Calculated properties

[r²SCAN] rhombohedral ThNbN3 (No. 161): E_form = -1.6 eV atom⁻¹
[r2SCAN+rVV10] rhombohedral BeCO3 (No. 161): E_form = -1.9 eV atom⁻¹ [expt.: BeCO3 (phase not stated): formation enthalpy = -245 kcal/mol (298.15 K)]
[r²SCAN] monoclinic Ba2SrNb2O8 (No. 11): E_form = -3.2 eV atom⁻¹
[r²SCAN] rhombohedral CsLuS2 (No. 166): E_form = -2.1 eV atom⁻¹
[r²SCAN] orthorhombic CmPt (No. 63): E_form = -1.2 eV atom⁻¹
[r²SCAN] orthorhombic ordered SmMg2.5Cd0.5Ni (No. 38): E_form = -0.2 eV atom⁻¹
[r²SCAN] hexagonal Ti2Ta (No. 191): E_form = 0.0 eV atom⁻¹
[r²SCAN] spinel NiFe2S4: E_form = -0.5 eV atom⁻¹
[PBE] cubic Ca3PN (No. 221): E_form = -1.0 eV atom⁻¹
[r²SCAN] BPO4 (P61): E_form = -2.5 eV atom⁻¹
[r²SCAN] tetragonal CaYRh4Ge4 (No. 123): E_form = -0.9 eV atom⁻¹
[r²SCAN] tetragonal ordered TlGa0.5Al0.5Te2 (No. 121): E_form = -0.5 eV atom⁻¹